(010) WMn surface (space group Cmmm, #65), 12.8 Å film; DFT-PBEsol; electronic DOS in a window of about ±0.2 eV centered on the Fermi energy 0.991 states/eV per atom; spin polarization ratio near the Fermi energy 26.76 %; largest local spin magnetic moment μ_spin 1.784 μB
TaWC2 (space group Pmm2), neutral W-on-Ta antisite, 32-atom cell; rev-vdW-DF2; electronic DOS in a window of about ±0.4 eV centered on the Fermi energy 0.543 states/eV per atom